* orthorhombic Ca2Ni2O5 in Pbam, orthorhombic, (100)-oriented surface: r2SCAN meta-GGA work function 5.69 eV
* triclinic Sr4Sn5W2O12 in P1, triclinic, non-spin-polarized: r2SCAN meta-GGA density 6.11 g/cm³, cohesive energy 5.36 eV/atom, states at Fermi level 0.065 per eV per atom
* tetragonal MnFe5Pt2 in P-4m2, tetragonal: r2SCAN meta-GGA largest atomic moment 3.41 μB, magnetisation 2.07 T, size of the spin polarisation at Fermi level 44 %, lead of parallel spins over the best other order 74 meV per magnetic atom
* rhombohedral LiTcN2 in R3m, rhombohedral: r2SCAN meta-GGA shear modulus 123 GPa, Young's modulus 304 GPa